Simulation summary

trigonal Co-Ag-Al compound CoAg2Al3 in P3m1, #156, neutral antisite Co on the Ag sublattice (Co_Ag) (next to 6 Ag, 3 Al and 3 Co), 24 atoms per supercell by PBEsol → density of electronic states g(E) within roughly 0.4 eV on either side of the Fermi level 0.646 states/eV per atom, spin polarization near EF -28.77 %, total spin magnetic moment of the cell 5.018 Bohr magnetons, highest spin magnetic moment among all atomic sites 1.101 Bohr magnetons
PtCuNi in F-43m, neutral Pt vacancy, 24-atom cell by PBEsol (remark: doubtful) → density of electronic states g(E) within roughly 0.4 eV on either side of the Fermi level 1.350 states/eV per atom, spin polarization near EF -47.57 %, total spin magnetic moment of the cell 6.713 Bohr magnetons